Relaxed structures from a DFT study of Ti on Si's site at the 90° Shockley partial in Si (Fd-3m)

They can include metastable forms and reference structures, such as a clean host or a free molecule. Learned potentials proposed many of the starting structures, and made any amorphous part.

The defect in the dipole's cell (Si575Ti, charge -1, net moment 1 μB), relaxed in r2SCAN:
576
Lattice="18.8433 -18.9121 -0.0004 21.0148 18.9121 -0.0003 0 0 15.3992" pbc="T T T"
Si 16.456 -12.99 0.046
Si 23.085 -12.992 0.045
Si 18.67 -12.207 0.039
Si 25.257 -12.157 0.037
Si 11.945 -9.825 0.032
Si 18.633 -9.849 -0.002
Si 14.179 -9.033 -0.001
Si 9.705 -5.785 0.047
Si 30.765 5.845 0.041
Si 32.98 6.699 0.046
Si 26.266 9.044 0.003
Si 21.789 9.847 -0.002
Si 28.499 9.858 0.033
Si 15.155 12.183 0.03
Si 21.752 12.209 0.037
Si 17.332 13.008 0.037
Si 23.968 12.994 0.048
Si 21.008 -16.153 0.1
Si 16.555 -15.35 0.086
Si 7.476 -6.655 0.052
Si 9.694 -3.369 0.068
Si 31.708 -2.775 0.074
Si 5.063 -2.749 0.108
Si 35.358 2.763 0.097
Si 8.65 2.898 0.128
Si 30.808 3.459 0.054
Si 4.341 3.567 0.101
Si 17.227 15.362 0.087
Si 23.866 15.355 0.09
Si 19.407 16.163 0.094
Si 37.932 -0.391 0.185
Si 2.477 0.401 0.189
Si 35.67 0.404 0.234
Si 4.735 -0.393 0.259
Si 31.235 -0.441 0.251
Si 9.091 0.619 0.533
Si 11.362 0.63 1.425
Ti 27.139 -0.956 1.547
Si 15.747 -0.396 1.693
Si 24.61 0.379 1.706
Si 26.351 -5.959 1.847
Si 19.877 -3.556 1.837
Si 26.444 -3.633 1.82
Si 13.148 -3.471 1.825
Si 22.103 -2.759 1.835
Si 15.447 -2.74 1.821
Si 22.374 -0.417 1.793
Si 18.008 0.395 1.757
Si 18.297 2.743 1.817
Si 25.023 2.714 1.821
Si 11.781 2.912 1.784
Si 27.343 3.432 1.811
Si 20.537 3.545 1.831
Si 13.997 3.597 1.803
Si 14.057 5.936 1.843
Si 21.94 -9.853 1.92
Si 15.293 -9.838 1.93
Si 28.519 -9.793 1.865
Si 17.522 -9.059 1.919
Si 24.136 -9.052 1.912
Si 30.725 -6.778 1.857
Si 17.55 -6.698 1.879
Si 24.143 -6.711 1.874
Si 13.084 -5.85 1.88
Si 19.778 -5.912 1.873
Si 32.888 -5.933 1.941
Si 28.688 -2.868 1.868
Si 27.365 5.826 1.877
Si 20.643 5.905 1.869
Si 16.263 6.708 1.865
Si 22.878 6.693 1.878
Si 9.688 6.802 1.861
Si 16.279 9.054 1.903
Si 22.905 9.058 1.917
Si 11.902 9.817 1.863
Si 25.137 9.84 1.93
Si 18.477 9.856 1.915
Si 17.693 -16.144 2.019
Si 19.891 -15.353 2.016
Si 13.095 -13.008 1.98
Si 19.785 -12.998 1.971
Si 15.32 -12.208 1.966
Si 21.982 -12.205 1.964
Si 10.818 -9.018 1.958
Si 10.827 -6.616 1.961
Si 6.318 -5.887 1.982
Si 32.802 -3.587 1.985
Si 6.243 -3.514 2.019
Si 34.952 -2.747 2.011
Si 8.464 -2.648 2.029
Si 31.961 2.687 2.019
Si 5.441 2.768 2.036
Si 34.184 3.531 2.015
Si 7.57 3.661 2.041
Si 7.51 5.992 1.969
Si 29.611 6.635 1.955
Si 29.615 9.036 1.959
Si 18.434 12.212 1.955
Si 25.108 12.212 1.966
Si 20.634 13.002 1.966
Si 20.525 15.358 2.01
Si 22.724 16.149 2.021
Si 1.404 -0.402 2.107
Si 34.506 -0.41 2.138
Si 39.009 0.408 2.099
Si 5.804 0.42 2.208
Si 32.173 0.318 2.258
Si 8.085 -0.31 2.392
Si 12.377 -0.302 3.421
Si 28.001 0.353 3.453
Si 14.672 0.406 3.593
Si 25.397 -2.755 3.732
Si 12.024 -2.643 3.742
Si 19.068 -0.401 3.697
Si 25.659 -0.394 3.68
Si 21.313 0.407 3.711
Si 15.006 2.75 3.72
Si 17.229 3.54 3.745
Si 23.898 3.536 3.742
Si 10.778 3.761 3.735
Si 18.632 -9.849 3.849
Si 25.222 -9.832 3.842
Si 20.846 -9.058 3.841
Si 27.417 -9.054 3.795
Si 14.169 -9.045 3.85
Si 14.195 -6.665 3.81
Si 20.869 -6.702 3.802
Si 27.418 -6.735 3.784
Si 29.642 -6.077 3.791
Si 16.446 -5.903 3.798
Si 23.082 -5.904 3.796
Si 29.638 -3.783 3.774
Si 23.178 -3.553 3.754
Si 16.544 -3.541 3.755
Si 18.801 -2.753 3.757
Si 28.4 2.677 3.784
Si 21.628 2.753 3.75
Si 17.331 5.897 3.784
Si 23.99 5.901 3.795
Si 10.783 6.066 3.773
Si 13.002 6.744 3.772
Si 19.547 6.698 3.796
Si 26.246 6.66 3.805
Si 26.264 9.044 3.848
Si 13 9.065 3.79
Si 19.573 9.057 3.834
Si 21.79 9.847 3.845
Si 15.192 9.856 3.825
Si 21.007 -16.156 3.949
Si 16.552 -15.353 3.936
Si 16.454 -12.993 3.896
Si 23.083 -12.996 3.896
Si 18.669 -12.208 3.89
Si 25.256 -12.164 3.889
Si 11.932 -9.842 3.883
Si 7.475 -6.655 3.901
Si 9.705 -5.784 3.897
Si 9.695 -3.369 3.918
Si 35.354 2.759 3.945
Si 30.728 3.4 3.914
Si 30.724 5.809 3.896
Si 32.952 6.674 3.899
Si 28.498 9.859 3.882
Si 15.149 12.196 3.86
Si 21.752 12.208 3.884
Si 17.329 13.01 3.881
Si 23.968 12.994 3.896
Si 17.22 15.364 3.927
Si 23.867 15.354 3.937
Si 19.401 16.162 3.936
Si 31.747 -2.867 3.958
Si 5.064 -2.75 3.956
Si 37.899 -0.395 4.007
Si 2.478 0.399 4.037
Si 35.618 0.393 4.043
Si 8.652 2.898 3.978
Si 4.34 3.564 3.951
Si 4.737 -0.394 4.108
Si 31.24 -0.591 4.311
Si 9.093 0.62 4.383
Si 28.992 -0.614 5.287
Si 11.363 0.631 5.275
Si 15.741 -0.396 5.547
Si 22.379 -0.393 5.632
Si 18 0.397 5.615
Si 24.618 0.428 5.602
Si 11.782 2.913 5.634
Si 28.52 -9.798 5.718
Si 30.737 -6.8 5.723
Si 17.552 -6.695 5.728
Si 24.154 -6.701 5.724
Si 13.082 -5.852 5.73
Si 19.783 -5.905 5.722
Si 26.357 -5.928 5.7
Si 26.419 -3.591 5.662
Si 13.145 -3.472 5.676
Si 19.892 -3.546 5.683
Si 28.629 -2.901 5.652
Si 15.444 -2.741 5.673
Si 22.126 -2.742 5.679
Si 18.297 2.745 5.667
Si 24.986 2.768 5.68
Si 20.537 3.548 5.679
Si 27.284 3.507 5.701
Si 13.998 3.598 5.653
Si 14.058 5.937 5.692
Si 20.641 5.907 5.717
Si 27.342 5.877 5.747
Si 16.263 6.71 5.711
Si 22.877 6.693 5.724
Si 9.688 6.798 5.712
Si 16.278 9.057 5.745
Si 11.907 9.799 5.722
Si 13.092 -13.014 5.827
Si 19.786 -12.998 5.82
Si 15.318 -12.209 5.815
Si 21.983 -12.203 5.814
Si 15.292 -9.839 5.779
Si 21.943 -9.85 5.77
Si 17.522 -9.057 5.769
Si 10.815 -9.02 5.809
Si 24.138 -9.044 5.762
Si 10.826 -6.617 5.811
Si 32.908 -5.971 5.804
Si 6.317 -5.887 5.831
Si 7.511 5.989 5.82
Si 29.601 6.638 5.811
Si 29.612 9.04 5.81
Si 22.904 9.057 5.765
Si 25.136 9.84 5.778
Si 18.478 9.855 5.762
Si 18.434 12.211 5.8
Si 25.107 12.212 5.815
Si 20.634 13.002 5.813
Si 17.693 -16.145 5.865
Si 19.891 -15.354 5.865
Si 32.843 -3.637 5.865
Si 6.243 -3.515 5.868
Si 34.976 -2.754 5.869
Si 8.464 -2.648 5.878
Si 1.393 -0.405 5.945
Si 38.99 0.403 5.928
Si 31.956 2.667 5.863
Si 5.441 2.766 5.885
Si 34.178 3.526 5.859
Si 7.57 3.659 5.891
Si 20.524 15.359 5.854
Si 22.724 16.147 5.867
Si 34.586 -0.408 6.016
Si 5.808 0.42 6.055
Si 8.088 -0.31 6.241
Si 32.295 0.317 6.17
Si 12.374 -0.301 7.272
Si 28.048 0.313 7.303
Si 14.667 0.408 7.446
Si 19.075 -0.399 7.548
Si 25.754 -0.396 7.459
Si 27.421 -9.048 7.644
Si 27.42 -6.728 7.627
Si 29.639 -6.049 7.628
Si 16.448 -5.902 7.648
Si 23.092 -5.889 7.643
Si 29.64 -3.743 7.596
Si 16.548 -3.54 7.603
Si 23.195 -3.533 7.606
Si 18.808 -2.751 7.604
Si 25.415 -2.739 7.578
Si 12.023 -2.643 7.592
Si 21.326 0.41 7.563
Si 28.405 2.657 7.606
Si 15.006 2.752 7.571
Si 21.617 2.76 7.607
Si 17.231 3.543 7.596
Si 23.878 3.551 7.613
Si 10.777 3.759 7.586
Si 17.33 5.902 7.634
Si 10.783 6.064 7.625
Si 13.004 6.737 7.626
Si 19.549 6.697 7.648
Si 13.005 9.055 7.648
Si 16.458 -12.989 7.744
Si 23.085 -12.994 7.744
Si 18.673 -12.203 7.738
Si 25.258 -12.16 7.738
Si 11.93 -9.846 7.732
Si 18.637 -9.843 7.698
Si 25.225 -9.827 7.69
Si 20.851 -9.05 7.69
Si 14.168 -9.047 7.699
Si 14.195 -6.666 7.659
Si 20.879 -6.692 7.65
Si 9.704 -5.784 7.747
Si 30.722 5.801 7.744
Si 23.978 5.913 7.653
Si 26.23 6.685 7.674
Si 32.952 6.668 7.748
Si 19.573 9.056 7.684
Si 26.257 9.061 7.708
Si 15.2 9.837 7.68
Si 21.791 9.846 7.696
Si 28.496 9.862 7.734
Si 15.165 12.171 7.721
Si 21.751 12.207 7.733
Si 17.339 13.003 7.734
Si 23.969 12.989 7.747
Si 21.01 -16.154 7.796
Si 16.557 -15.349 7.783
Si 7.473 -6.653 7.752
Si 9.693 -3.369 7.768
Si 31.77 -2.881 7.808
Si 5.062 -2.751 7.804
Si 35.36 2.761 7.792
Si 8.651 2.897 7.828
Si 30.735 3.385 7.76
Si 4.342 3.566 7.799
Si 17.238 15.356 7.783
Si 23.867 15.351 7.786
Si 19.415 16.16 7.789
Si 37.936 -0.394 7.867
Si 2.477 0.399 7.874
Si 35.676 0.402 7.913
Si 4.735 -0.395 7.951
Si 31.321 -0.601 8.188
Si 9.09 0.619 8.235
Si 11.359 0.63 9.127
Si 29.067 -0.612 9.158
Si 15.742 -0.395 9.396
Si 24.689 0.406 9.411
Si 26.367 -5.919 9.547
Si 26.432 -3.581 9.509
Si 13.147 -3.471 9.525
Si 19.897 -3.541 9.532
Si 28.648 -2.895 9.503
Si 15.447 -2.74 9.522
Si 22.131 -2.735 9.527
Si 22.423 -0.388 9.472
Si 18.003 0.397 9.464
Si 18.295 2.746 9.521
Si 24.99 2.751 9.529
Si 11.781 2.912 9.485
Si 20.536 3.547 9.539
Si 27.29 3.482 9.543
Si 13.998 3.596 9.505
Si 14.059 5.934 9.547
Si 15.295 -9.836 9.628
Si 21.948 -9.844 9.619
Si 28.52 -9.794 9.568
Si 17.526 -9.054 9.618
Si 24.143 -9.036 9.61
Si 30.733 -6.782 9.564
Si 17.557 -6.691 9.577
Si 24.163 -6.692 9.571
Si 13.082 -5.851 9.579
Si 19.789 -5.9 9.57
Si 20.64 5.908 9.573
Si 27.348 5.861 9.589
Si 16.264 6.707 9.566
Si 22.875 6.697 9.586
Si 9.688 6.802 9.562
Si 16.281 9.053 9.605
Si 22.902 9.06 9.621
Si 11.904 9.813 9.567
Si 25.136 9.837 9.643
Si 18.48 9.852 9.615
Si 17.703 -16.141 9.712
Si 19.898 -15.349 9.712
Si 13.097 -13.011 9.676
Si 19.791 -12.993 9.668
Si 15.323 -12.206 9.664
Si 21.987 -12.198 9.662
Si 10.815 -9.021 9.658
Si 10.826 -6.617 9.66
Si 32.916 -5.982 9.652
Si 6.315 -5.886 9.682
Si 32.859 -3.654 9.713
Si 6.24 -3.514 9.719
Si 34.987 -2.758 9.717
Si 8.461 -2.648 9.729
Si 31.969 2.664 9.714
Si 5.44 2.767 9.735
Si 34.188 3.529 9.706
Si 7.569 3.66 9.74
Si 7.51 5.991 9.669
Si 29.603 6.634 9.659
Si 29.612 9.037 9.659
Si 18.439 12.206 9.654
Si 25.106 12.211 9.673
Si 20.638 12.998 9.665
Si 20.531 15.355 9.708
Si 22.729 16.147 9.718
Si 1.417 -0.403 9.794
Si 39.031 0.411 9.777
Si 34.629 -0.407 9.867
Si 5.798 0.419 9.905
Si 32.352 0.322 10.036
Si 8.081 -0.311 10.091
Si 12.374 -0.303 11.122
Si 28.095 0.317 11.181
Si 25.791 -0.399 11.299
Si 14.669 0.406 11.296
Si 25.423 -2.736 11.426
Si 12.022 -2.644 11.441
Si 19.085 -0.4 11.392
Si 21.342 0.403 11.402
Si 15.005 2.749 11.422
Si 17.229 3.54 11.449
Si 10.777 3.761 11.435
Si 18.641 -9.839 11.547
Si 25.226 -9.824 11.539
Si 14.171 -9.043 11.548
Si 20.855 -9.047 11.538
Si 27.421 -9.04 11.495
Si 14.197 -6.664 11.508
Si 20.883 -6.689 11.499
Si 27.422 -6.718 11.479
Si 29.641 -6.041 11.478
Si 16.45 -5.9 11.496
Si 23.097 -5.885 11.49
Si 29.649 -3.735 11.457
Si 16.551 -3.538 11.453
Si 23.202 -3.528 11.453
Si 18.813 -2.751 11.455
Si 28.423 2.658 11.456
Si 21.63 2.754 11.461
Si 23.899 3.54 11.47
Si 17.33 5.898 11.488
Si 23.987 5.902 11.506
Si 10.783 6.066 11.475
Si 26.251 6.642 11.54
Si 13.002 6.745 11.474
Si 19.547 6.697 11.502
Si 13 9.067 11.496
Si 19.573 9.057 11.538
Si 15.197 9.844 11.535
Si 21.008 -16.153 11.648
Si 16.57 -15.342 11.63
Si 16.466 -12.983 11.592
Si 23.085 -12.993 11.594
Si 18.679 -12.198 11.587
Si 25.257 -12.158 11.587
Si 11.933 -9.842 11.58
Si 7.473 -6.655 11.601
Si 9.703 -5.785 11.597
Si 9.693 -3.37 11.617
Si 31.789 -2.889 11.646
Si 35.378 2.769 11.637
Si 30.749 3.394 11.606
Si 4.341 3.567 11.65
Si 30.729 5.805 11.592
Si 32.958 6.673 11.596
Si 26.266 9.033 11.564
Si 21.789 9.847 11.551
Si 28.497 9.858 11.584
Si 15.161 12.18 11.582
Si 21.751 12.208 11.588
Si 17.34 13.001 11.584
Si 23.967 12.995 11.6
Si 17.237 15.352 11.635
Si 23.866 15.356 11.64
Si 19.416 16.159 11.639
Si 5.062 -2.749 11.657
Si 37.974 -0.39 11.706
Si 2.475 0.4 11.736
Si 35.737 0.415 11.743
Si 8.65 2.898 11.678
Si 4.733 -0.393 11.808
Si 31.374 -0.607 12.016
Si 9.088 0.619 12.083
Si 29.165 -0.579 13.033
Si 11.359 0.63 12.976
Si 15.747 -0.396 13.244
Si 24.675 0.418 13.214
Si 28.649 -2.854 13.349
Si 22.42 -0.397 13.321
Si 18.01 0.394 13.31
Si 11.78 2.911 13.334
Si 28.52 -9.791 13.417
Si 30.729 -6.772 13.419
Si 17.558 -6.689 13.426
Si 24.164 -6.689 13.42
Si 13.084 -5.851 13.429
Si 19.788 -5.902 13.419
Si 26.366 -5.899 13.397
Si 26.433 -3.554 13.367
Si 13.147 -3.471 13.374
Si 19.901 -3.544 13.384
Si 15.447 -2.741 13.371
Si 22.141 -2.746 13.382
Si 18.298 2.743 13.37
Si 25.021 2.748 13.393
Si 27.354 3.394 13.448
Si 20.538 3.543 13.388
Si 13.995 3.597 13.354
Si 14.057 5.936 13.393
Si 20.642 5.904 13.422
Si 16.262 6.708 13.416
Si 22.878 6.69 13.435
Si 9.688 6.803 13.411
Si 11.902 9.822 13.419
Si 13.111 -12.997 13.524
Si 19.789 -12.994 13.519
Si 15.332 -12.197 13.511
Si 21.986 -12.198 13.513
Si 15.3 -9.829 13.477
Si 21.948 -9.844 13.468
Si 17.529 -9.051 13.466
Si 10.817 -9.02 13.507
Si 24.144 -9.034 13.458
Si 10.826 -6.617 13.509
Si 32.907 -5.959 13.512
Si 6.317 -5.887 13.532
Si 32.002 2.69 13.548
Si 34.209 3.547 13.548
Si 27.372 5.802 13.466
Si 7.51 5.993 13.518
Si 29.611 6.633 13.511
Si 29.613 9.036 13.507
Si 16.279 9.054 13.456
Si 22.904 9.055 13.471
Si 25.137 9.838 13.485
Si 18.478 9.855 13.466
Si 18.435 12.21 13.508
Si 25.107 12.212 13.518
Si 20.634 13.003 13.518
Si 17.696 -16.141 13.568
Si 19.894 -15.35 13.565
Si 32.832 -3.625 13.585
Si 6.242 -3.514 13.569
Si 34.978 -2.758 13.564
Si 8.463 -2.648 13.579
Si 39.009 0.408 13.649
Si 5.44 2.768 13.586
Si 7.569 3.661 13.59
Si 20.527 15.36 13.562
Si 22.725 16.15 13.572
Si 1.404 -0.401 13.657
Si 34.698 -0.399 13.679
Si 5.803 0.421 13.757
Si 32.47 0.36 13.813
Si 8.084 -0.31 13.942
Si 12.376 -0.302 14.97
Si 25.663 -0.416 15.114
Si 14.67 0.407 15.143
Si 19.088 -0.402 15.24
Si 27.42 -9.041 15.343
Si 27.425 -6.718 15.317
Si 29.636 -6.014 15.329
Si 16.452 -5.898 15.346
Si 23.077 -5.915 15.343
Si 29.605 -3.705 15.318
Si 23.17 -3.57 15.324
Si 16.55 -3.537 15.301
Si 18.809 -2.752 15.302
Si 25.368 -2.762 15.287
Si 12.024 -2.644 15.291
Si 28.907 0.163 15.308
Si 21.345 0.4 15.254
Si 28.593 2.564 15.342
Si 21.631 2.75 15.308
Si 15.005 2.75 15.27
Si 17.229 3.54 15.296
Si 23.898 3.53 15.318
Si 10.777 3.76 15.285
Si 17.33 5.898 15.336
Si 10.782 6.066 15.323
Si 13.001 6.743 15.322
Si 19.547 6.697 15.349
Si 13 9.064 15.342
Si 25.225 -9.823 15.388
Si 20.845 -9.06 15.389
Si 14.201 -6.657 15.358
Si 20.866 -6.706 15.35
Si 23.992 5.896 15.353
Si 26.247 6.658 15.369
Si 19.573 9.057 15.386
Si 15.195 9.847 15.384
